formula; symmetry; case; theory; result
Mg-Li-Ni compound Mg2LiNi; P4/mmm, tetragonal; with the lattice vectors of Mg2PdNi; PBEsol+DMFT; "largest local d moment surviving at long times in the paramagnet 0.051 μ_B; largest unscreened (instantaneous) d-shell local moment 0.838 μ_B; mass enhancement factor 1.118"
Mn2RuSi; F-43m; -; PBEsol+DMFT; "largest local d moment surviving at long times in the paramagnet 3.120 μ_B; largest unscreened (instantaneous) d-shell local moment 3.376 μ_B"